Computed values

compound; symmetry; system; method; remark; result
Po3Bi2; -; two-dimensional structure, double layer, interlayer rotation 180°, Po over a subsurface Po site; r2SCAN+rVV10; -; CBM depth below vacuum 4.5 eV
Nb10CuAg; Cmmm; (1,1) superlattice; PET-MAD-S 1.6 (machine-learned potential); -; incompressibility 146 GPa
Mg2HgAs2; P3m1; -; DFT-PBEsol; -; "Voigt–Reuss–Hill shear modulus 19.77 GPa; Hill Young's modulus E_H 53.31 GPa; elastic stiffness coefficient c11 90.76 GPa; elastic stiffness coefficient c12 55.92 GPa; elastic stiffness coefficient c13 35.60 GPa; elastic stiffness coefficient c33 92.59 GPa"
MnSeS; P-3m1; (4,4) superlattice; DFT-HSE06; -; calculated E_g 0.0 eV
Ti2Ta2C3; C2/m; -; DFT-PBEsol; -; atomic volume 12 Å^3/atom
Rh6CoNi; P4/mmm; 1 + 1 superlattice; DFT-r2SCAN; -; net magnetization 0.3 μB per atom
SrInBi2; P4/mmm; -; mTASK; -; average DOS within approximately ±0.4 eV of the Fermi level 0.340 states/eV per atom
TiFeIrGa; F-43m; -; rMS-RPBEl; -; atomic volume 13 Å^3/atom
SiGeS4; Pc; 2 + 2 superlattice; PET-OMat-S (machine-learned potential); -; "Voigt–Reuss–Hill shear modulus 15.61 GPa; Hill Young's modulus E_H 37.68 GPa; Poisson's ratio ν_H in the Hill approximation 0.207; polycrystalline longitudinal sound velocity 4.035 km/s; v_t (polycrystal) 2.454 km/s; θ_D^el 278.1 K"
ordered SnMo0.5W0.5O4; Imm2; (1,1) superlattice; DFT-r2SCAN; -; largest single-site spin moment (m_max) 2.324 μB
Pd6SnPb; Fm-3m; (1,1) superlattice; LAK; doubtful: it includes the strain energy of another functional's geometry; E_form -0.3 eV per atom
ordered Hf0.5Ti0.5W2N; P4mm; (1,1) superlattice; DFT-r2SCAN; -; E_form -0.8 eV per atom
ordered Sn0.5Ge0.5Te; -; two-dimensional structure, bilayer, parallel stacking, Sn over Te; vdW-DF2; doubtful; CBM depth below vacuum 4.7 eV
UPt4Sn; F-43m; -; DFT-r2SCAN; -; atomic volume 18 Å^3/atom
Ti4CrWAl2Ga2; Pm; (4,4) superlattice; PET-OMat-S (machine-learned potential); -; atomic volume 16 Å^3/atom
MnB; I41/amd; -; HSE12; -; "average DOS within approximately ±0.4 eV of the Fermi level 0.205 states/eV per atom; spin polarization around the Fermi energy -20.67 %; largest single-site spin moment (m_max) 2.775 μB"